DFT results

At the DFT-r2SCAN level, the (1 1 1̄) surface plane of Cu₂ZnSiSe₃S [#8] (terminated by half a layer of Zn over Se, from the bulk band edges) shows an E_vac − E_CBM of 3.88 eV. At the DFT-r2SCAN level, a neutral Zn vacancy in BaZnO2 [P3121] (Zn-rich) shows an unrelaxed defect formation energy of 6.03 eV and a change in net magnetic moment of 2 Bohr magnetons. At the r2SCAN+rVV10 with HSE06 band edges level, Zn on Mg's site in MgZnSe2 [Pmn21] (in the growth that favours it most) shows a charge-state 0 formation energy (E_F at the VB maximum) of 0.00 eV. At the DFT-r2SCAN level, the (0 0 1) surface plane of niobium copper silicide (Nb₄CuSi) [#124] (terminated by Si (out of CuSi) over 4 Nb) shows a vacuum work function of 4.45 eV. At the DFT-r2SCAN level, the (0001) surface plane of hexagonal Mn₃Ge [#194] (terminated by Mn₃Ge over Mn₃Ge) shows a sphere-integrated magnetisation of the outermost manganese atoms of 3.78 Bohr magnetons. According to DFT-r2SCAN, a neutral V_Sr center in strontium phosphide (SrP₂) [#14] (lattice site 2a (0 0 0), μ_Sr at the Sr-rich limit) has a defect formation energy of 4.10 eV. At the DFT-r2SCAN level, stannite copper manganese tin sulfide [#121] shows an enthalpy of formation of -0.60 eV per atom. According to r2SCAN with HSE06 band edges, a Scᵢ center in scandium(III) selenide [#12] (at the allowed chemical potentials that minimize its formation energy) (remark: further charges may be stable) has a formation energy with the Fermi level at midgap of -1.39 eV. At the r2SCAN+rVV10 with HSE06 band edges level, Be on B's site in Bi3B5O12 [Pnma] (site 4c at 0.44 0.25 0.61, in the growth that favours it most) (remark: further charges may be stable) shows a charge-state 0 formation energy (E_F at the VB maximum) of 0.98 eV and a charge-state -1 formation energy (E_F at the VB maximum) of 2.29 eV. According to r2SCAN with HSE06 band edges, AgPS [#62] has a p-type pinning energy E_pin(p) − E_VBM of -0.71 eV and an n-type pinning energy below the conduction band minimum of 0.07 eV. At the DFT-r2SCAN level, the (1 1 4) surface plane of hafnium aluminum silicide (Hf₄Al₁₁Si) [#47] (terminated by Hf₄Al₁₁Si over Hf₄Al₁₁Si) shows a direction-averaged surface stress (tensile positive) of 2.4 N/m. According to DFT-r2SCAN, the (C_O–F_O) defect complex in low quartz (silica) (remark: C_O–F_O(+1) has rearranged away from the named sites; C_O–F_O(0) has rearranged away from the named sites) has a transition level ε(1+/0) measured from the VBM of 0.65 eV.